We ran r²SCAN on NiPdCu6 (P4/mmm) and found that its reflectance at 450 nm is 59 %, its reflectance at 550 nm is 62 %, its reflectance at 633 nm is 65 % and its reflectance at 650 nm is 66 %. We ran r²SCAN on Y₃Co₂Pd (#123) and found that its real dielectric function ε_1(633 nm) is 1.9 and its absorptive part ε_2 of the complex permittivity for 633 nm light is 17. We ran r²SCAN+rVV10 on Ba₃ScAs₃ (#14) and found that its stiffness coefficient c46 is 1.3 GPa. When C₁₃H₁₂N₂O₃ (#2) is calculated with r²SCAN+rVV10, the electron effective mass m_e* at 12° from a is 1.7 m₀ and the electron effective mass at 13° from the b axis is 3.7 m₀.